Computed values

Calculations on Mo-substitutional Ba in freestanding ML 2H-MoS2 with HSE06 (remark: the same atoms are lower as another defect; may be a broken-symmetry spin state; such sites, shapes and spins missed their lab check) yield a total spin magnetization for charge state -1 of 1 μ_B and a total spin magnetization for charge state -2 of 0.0 μ_B.

Calculations on interstitial C near the SiO2/4H-SiC interfaces on both polar faces (3.3 Å into the amorphous SiO2 from interface 1, the Si face, (0001), of 4H-SiC against SiO2, bonded to 1 O + 1 Si at charge +2, bonded to 1 O + 2 Si at charge -2) with HSE06 (remark: one site in one model) yield a net magnetic moment (spin only) in charge state +2 of 0.00 μ_B, a closest-neighbor bond length of the C atom, to O, charge state +2 of 1.107 Å and an IAO-based partial atomic charge on C at total charge +2 of 0.33 e.

With ωB97M-V//ωB97X-D3(BJ), we obtain for the gas-phase dissociative ionization e⁻ + GeH2(SMe2) → GeH2⁺ (as loosely held pieces) + Me2S + 2 e⁻ (remark: not checked against measurements) a thermochemical threshold at 0 K of 9.67 eV.

With r²SCAN+rVV10//rev-vdW-DF2, we obtain for Mo(C6H6)2* dissociation into Mo(C6H6)* and C6H6* on H-precovered Mo(110) (11.4 H/nm²) (1.75 nm² surface supercell) (remark: the same calculation in rev-vdW-DF2 missed its lab check on clean surfaces' barriers; any barrier to entering the layer is left out; DFT didn't follow the whole path) an apparent activation energy relative to the gas-phase reactant of -0.78 eV.

With r²SCAN with semicore states, we obtain for a Ga atom (bonded to 4 O at 1.81 to 1.92 Å) in non-crystalline Ga-Zn oxide of metal composition Ga:Zn = 1:1 (pristine, quenched model 1) (remark: such values missed their lab check; a learned potential made the glass) a ⁷¹Ga quadrupole coupling constant (C_Q) of -22.3 MHz.

With r²SCAN+rVV10, we obtain for one Li atom on free-standing monolayer 1H-WSe2 with one Se vacancy in the upper face (remark: this method missed its lab check) a binding energy at the global-minimum site with respect to the free atom, positive if bound of 2.35 eV, a lowest-energy-site energy with respect to bulk lithium of -0.72 eV and an energy of the lowest-energy site referenced to the adatom on the pristine sheet of -1.15 eV.

Calculations on an O atom (bonded to 1 In, 1 Ga and 1 Zn; 3.65 Å from the defect) at an O vacancy holding two H (charge 0; as two H on metals; the missing O was bonded to 2 In, 1 Ga and 1 Zn; nearest metals Ga at 1.8 Å, In at 2.2 Å, In at 2.3 Å, Zn at 2.3 Å and In at 3.6 Å) in amorphous phase of InGaZnO4 (270 K/ps quench) with r²SCAN (remark: such values missed their lab check; a learned potential made the glass) yield a ¹⁷O quadrupole coupling C_Q (eQV_zz/h) of 3.90 MHz and a quadrupolar asymmetry parameter η_Q of 0.39.

Calculations on a C atom (bonded to 3 H and C; one of 3 alike) of intact adsorbed tBuNH2 on clean (110)-oriented RuAl surface (coverage 1.00 × 10¹⁴ cm⁻²) with r²SCAN ΔSCF on r²SCAN+rVV10 geometries (remark: its lab check passed, but had no case like this) yield a BE(C 1s) relative to the Fermi edge with single-line experimental calibration of 284.74 eV.

With r²SCAN, we obtain for an O atom (bonded to 3 In and 1 Zn; 3.09 Å from the defect) at an O vacancy holding two H (charge +2; as one H on metal and a hydroxyl; the missing O was bonded to 3 In and 1 Zn; nearest metals Zn at 1.9 Å, In at 2.0 Å, In at 2.3 Å, In at 2.9 Å and Zn at 3.7 Å) in amorphous mixed oxide of indium, gallium and zinc in the atomic proportions 1:1:2 (remark: such values missed their lab check; a learned potential made the glass) a ¹⁷O quadrupole coupling C_Q (eQV_zz/h) of -2.28 MHz and a quadrupolar asymmetry parameter η_Q of 0.42.

Calculations on calcium interstitial in hydrogenated silicon nitride glass (SiN:H), 20 at.% hydrogen (E_F − E_VBM = E_g/2) with PBEsol on r²SCAN geometries (remark: not checked against measurements; the glass is a bond-switching model; no lower charge was tried; the guest binds to a flaw of the glass in some cells) yield a charge state with the lowest formation energy of 0.00 e.

Calculations on interstitial C in CoAl [Pm-3m] (most stable site, C next to 2 Co and 4 Al) with r²SCAN (remark: run without spin, though r2SCAN would give the crystal moments) yield a minimum C-Co distance of 1.69 Å, a minimum C-Al distance of 2.07 Å and a distance between the C atom and the closest Co site of the perfect lattice of 1.41 Å.

Calculations on gaseous tBuCOOH (name: pivalic acid) with B2GP-PLYP-D3(BJ)//ωB97X-D3(BJ) yield a vertical ionisation energy (VIE) of 10.39 eV and an IP_ad of 9.95 eV.

With r²SCAN, we obtain for O-vacancy defect near the interface of an amorphous HfO2 film on amorphous InGaZnO4 (at a depth of 5.2 Å in amorphous InGaZnO4 from interface 2, with 1 Ga and 2 In nearest neighbors, E_F = E_VBM of a-InGaZnO4, relative to molecular O2) (remark: one site in one model; includes a wider rearrangement of the stack; not converged with the cell's size; not checked against measurements) a formation energy of the defect with charge q = +1 of 2.55 eV.

With binary-encounter-Bethe (BEB) theory on Hartree-Fock orbitals with an ωB97M-V threshold, we obtain for gaseous Ta(OMe)4 (name: tetramethoxotantalum) (remark: not checked against measurements; Hartree-Fock's electronic state may differ from DFT's) a total electron ionization (EI) cross-section maximum of 21.3 Å² and an electron energy E_max at peak ionization cross section of 84 eV.

Calculations on aqueous [CuF2(OH)(H2O)]⁻ (square planar, doublet) with B3LYP-D4/C-PCM with no outer waters yield a maximum harmonic vibrational wavenumber of 3823 cm-1.

With ωB97X-D3(BJ), we obtain for gaseous In(CF3) (name: (trifluoromethyl)indium) a charge on the In atom from Hirshfeld population analysis (HPA) of 0.38 e and a Hirshfeld charge of the trifluoromethyl group of -0.38 e.

With PBE0-D3(BJ)//ωB97X-D3(BJ), we obtain for the dissociation of an isolated Al(O)H molecule into AlO and H⁻ upon capture of a free electron (remark: not checked against measurements) a thermochemical threshold at 0 K of 2.33 eV.

Calculations on a free-standing β-Ga2O3 (-201) slab (C2/m phase) with 2 cation layers (hkl relative to a 12.2 Å × 3.0 Å × 5.8 Å cell, unpassivated) with r²SCAN on r²SCAN+rVV10 geometries (remark: not checked against measurements; the film left that phase as it relaxed, and what it became depends on the search) yield a slab energy in excess of the bulk crystal divided by the total area of both surfaces of 0.847 J/m^2, an energy relative to the bulk β (C2/m) phase of 592.4 meV per cation and an abs(E_vac(top face) − E_vac(bottom face)) of 1.28 eV.

Calculations on the aqueous cleavage of the Ge-S bond of Ge(OH)3-SGeH3 (a cluster model of sulfur-passivated germanium) by F⁻ (3 added explicit waters, c(etchant) = 1 mol/L, along the associative path) with PBE0-D3(BJ)/SMD//B3LYP-D4 (remark: this method missed its lab check) yield a ΔG(separated reactants → reactant complex) at 25 °C of 14.9 kJ/mol, an activation free energy from the separated reactants to the first transition state (Ge–F bond formation) at 25 °C of 41.0 kJ/mol, a G(adduct intermediate) − G(separated reactants) at 25 °C of 22.8 kJ/mol, a Gibbs free energy of TS2 (Ge–S bond cleavage) relative to the separated reactants at 25 °C of 44.5 kJ/mol and a G(product complex) − G(separated reactants) at 25 °C of 33.5 kJ/mol.

With PBE0-D3(BJ)/SMD//B3LYP-D4, we obtain for the aqueous SiHF2-GeH3 + HF reaction (Si–Ge cleavage, SiGe cluster model) (3 added explicit waters, c(etchant) = 1 mol/L, along the associative path) (remark: this method missed its lab check; ωB97M-V's barriers for Ge and SiGe are far above those from measured etch rates) a Gibbs free energy barrier at 25 °C (largest rise from the reactants or any preceding minimum) of 67.0 kJ/mol and a log10 of the Eyring rate constant per bond (s⁻¹) at 25 °C and 1 M etchant of 1.1.

With rev-vdW-DF2, we obtain for CNH adsorbed on Al/Ir-terminated IrAl(110) a shortest interfacial C–Ir bond, adsorbate C to surface Ir of 1.88 Å, a d_C–N of the adsorbed species of 1.20 Å and a d_N–H of the adsorbed species of 1.01 Å.

With rev-vdW-DF2, we obtain for H loss from cyclo[CH2CH2CH2CHCH]* to the surface, giving cyclo[CH2CH2CHCHCH]* + H*, on Al/Rh-terminated RhAl(110) (remark: this method missed its lab check) an energy barrier for the surface reaction from the adsorbed initial state of 0.80 eV and an apparent activation energy relative to the gas-phase reactant of -0.40 eV.

With transition-state theory on HSE06-D3(BJ)//r²SCAN+rVV10, we obtain for the reaction Hf(MeCp)2Me2 → Hf(MeCp)2Me* + Me* (opening one of the surface's Si-Si bonds; Hf(MeCp)2Me2 = dimethylbis(methylcyclopentadienyl)hafnium) on Si(100)-(2×1), with one H on each dimer atom (1.18 nm² cell, gas at 10 Pa) (remark: r2SCAN+rVV10 missed its lab check on sticking probabilities; a lower path may exist; a structure isn't fully relaxed; crowded by its periodic images; the product can fall back, so it assumes a further step that takes 1 s; with estimated vibrations) a log10 of the site-normalized net reaction rate in s⁻¹ at 150 °C, with competing channels neglected of -15.4, a log10 of the site-normalized net reaction rate in s⁻¹ at 250 °C, with competing channels neglected of -12.8, a log10 of the site-normalized net reaction rate in s⁻¹ at 350 °C, with competing channels neglected of -11.1 and a log10 of the site-normalized net reaction rate in s⁻¹ at 450 °C, with competing channels neglected of -11.1.

Calculations on the point defect Sn(Ga) in GaP (gallium monophosphide) (defects of charge +1, ignoring scattering from mobile carriers) with r²SCAN + T-matrix and Boltzmann transport (remark: this method missed its lab check on dopants that give free carriers; the defect's scattering is probably a little low) yield a defect concentration for a 10% reduction in lattice thermal conductivity at 300 K of 8.7e+18 cm^-3 and a defect concentration for a 50% reduction in lattice thermal conductivity at 300 K of 1.5e+20 cm^-3.

With B2GP-PLYP-D3(BJ)//ωB97X-D3(BJ), we obtain for gaseous NiCl2(C2H4) (name: dichloro(ethylene)nickel) (remark: the singlet is spin-contaminated, so the true gap may differ much) a singlet–triplet splitting ΔE_ST (singlet minus triplet, no ZPE) of 0.55 eV.

With B2GP-PLYP-D3(BJ)//ωB97X-D3(BJ), we obtain for the gas-phase dissociative ionization e⁻ + AlMe3(NHMe2) → AlMe2(NHMe2)⁺ + CH3 + 2 e⁻ (remark: not checked against measurements) a thermochemical threshold at 0 K of 8.27 eV.

Calculations on an O atom (bonded to 3 In and 1 Ga at 1.83 to 2.38 Å) in non-crystalline In-Ga oxide of metal composition In:Ga = 3:1 (pristine, quenched model 2) with r²SCAN with semicore states (remark: such values missed their lab check; a learned potential made the glass) yield a ¹⁷O quadrupole coupling C_Q (eQV_zz/h) of -2.56 MHz.

Calculations on *MoF6 + *H → *MoF5 + *HF over Mo/N-terminated β-phase Mo2N(001) with RPBE//rev-vdW-DF2 (remark: the saddle has no imaginary mode on a rigid slab; a lower path, on which other bonds change too, may exist) yield an E_a relative to separately adsorbed reactants of 1.28 eV.

Calculations on the gas-phase dissociative electron attachment e⁻ + Si(iBu)F3 → Si(iBu)F2⁻ + F with ωB97M-V//ωB97X-D3(BJ) (remark: not checked against measurements) yield a thermochemical threshold at 0 K of 5.28 eV.

Calculations on the elementary step Rh(CH2CHCH)(CO)2* → Rh(CO)2* + CH2CHCH* on Si-terminated RhSi(011) in the MnP structure (b < a < c setting) with r²SCAN+rVV10//rev-vdW-DF2 (remark: this method puts whole depositions too far uphill) yield a ΔE_r (each adsorbed species calculated separately) of -0.35 eV.

With r²SCAN+rVV10, we obtain for the 180° domain wall on (11-20) in wurtzite Al0.750Yb0.250N (the armchair inversion boundary, one random arrangement of 240 sites) (remark: not checked against measurements) a DW energy of 260 mJ/m² and a mean E_b for domain wall motion by one step, wall kept flat of 192 mJ/m².

With r²SCAN, we obtain for Nb (columbium) [No. 229] (tensile axis ∥ [110], all other σ_ij = 0) (remark: the structure may change to another form before the highest stress) a frequency of the softest non-translational phonon mode in a small supercell under 7.5% tensile strain (negative values denote imaginary modes) of 2.14 THz and a frequency of the softest non-translational phonon mode in a small supercell under 12.5% tensile strain (negative values denote imaginary modes) of 2.12 THz.